r²SCAN+rVV10 run on β-ZrF4(100) with one added ZrF4 unit, reaction Zr(CH3)3* + F* → ZrF(CH3)3(g) at the added Zr atom (originally bonded to 6 F), 1.54 nm² cell (remark: not checked against measurements) finished: etch product desorption energy = 1.74 eV